DFT results

- 4H-silicon carbide, complex of the C vacancy and substitutional S on the C site, polytype 4H, total charge Q = +2, local symmetry Cs: RPBE at r2SCAN's lattice average distance between the defect S atom and 3 neighboring Si atoms 2.187 Å